Fe2Co3Ni (Cm) / SevenNet-0 (machine-learned potential) / wavenumber of the lowest-lying optical phonon at the Brillouin zone centre (negative if imaginary) -40.13 cm-1